MgSn(AsO₄)₂ in C2/m
functional: DFT (r2SCAN)
frequency of the strongest IR mode: 720 1/cm
IR intensity of the most intense mode: 1760 km/mol
total infrared intensity: 7273 km/mol
highest polar longitudinal optical phonon frequency: 1004 1/cm

PtTiO₄ in I4₁md
functional: DFT (r2SCAN)
frequency of the strongest IR mode: 482 1/cm
IR intensity of the most intense mode: 1905 km/mol
total infrared intensity: 8202 km/mol
highest polar longitudinal optical phonon frequency: 779 1/cm

SmSnF₇ in P2₁/c
functional: DFT (r2SCAN)
frequency of the strongest IR mode: 562 1/cm
IR intensity of the most intense mode: 422 km/mol
total infrared intensity: 2423 km/mol
highest polar longitudinal optical phonon frequency: 647 1/cm

ZnGa₂Se₃S in P1
functional: DFT (r2SCAN)
frequency of the strongest IR mode: 335 1/cm
IR intensity of the most intense mode: 323 km/mol
total infrared intensity: 1614 km/mol
highest polar longitudinal optical phonon frequency: 361 1/cm

Cd(C2H6OS)2(SCN)2 in P-1
functional: r²SCAN+rVV10 and r²SCAN
frequency of the strongest IR mode: 2133 1/cm
IR intensity of the most intense mode: 2134 km/mol
total infrared intensity: 4226 km/mol
highest polar longitudinal optical phonon frequency: 3153 1/cm

Y₂HfO₅ in C2/c
functional: DFT (r2SCAN)
frequency of the strongest IR mode: 360 1/cm
IR intensity of the most intense mode: 1231 km/mol
total infrared intensity: 7968 km/mol
highest polar longitudinal optical phonon frequency: 708 1/cm

scandia in R3̄c
functional: DFT (r2SCAN)
frequency of the strongest IR mode: 314 1/cm
IR intensity of the most intense mode: 2430 km/mol
total infrared intensity: 5867 km/mol
highest polar longitudinal optical phonon frequency: 729 1/cm

AgGa₅S₈ in P4̄2m
functional: DFT (r2SCAN)
frequency of the strongest IR mode: 296 1/cm
IR intensity of the most intense mode: 906 km/mol
total infrared intensity: 4112 km/mol
highest polar longitudinal optical phonon frequency: 396 1/cm